DFT results

Calculations on the empty W site on the Si-terminated C11b WSi2(101) surface (bulk-truncated surface, most stable termination) with RPBE + transition-state theory with r2SCAN vibrations (remark: the same calculation in r2SCAN missed its lab check on pure metals' adatoms; a lower path may exist; a lower form of the defect may exist; may depend on the cell's size; may not be converged with the cell's size; uses lower magnetic states in which it wasn't relaxed; this ideal face wouldn't be stable in equilibrium) yield a log10[D_d (cm²/s)] across [010] at T = 300 °C of -31.5, a log₁₀ δD (surface mass transport, cm³/s, 100 °C, across [010], stoichiometric) of -69.6, a log₁₀ δD (surface mass transport, cm³/s, 300 °C, across [010], stoichiometric) of -47.7 and a log₁₀ δD (surface mass transport, cm³/s, 400 °C, across [010], stoichiometric) of -41.6.
With r2SCAN + transition-state theory with r2SCAN vibrations, we obtain for Al–vacancy pair on the Y sublattice in hexagonal Al3Y (space group P63/mmc, no. 194) (remark: this method missed its lab check on diffusion in compounds) a lg D of the migrating defect in the [001] direction (c axis), D in cm² s⁻¹, 300 °C of -27.2.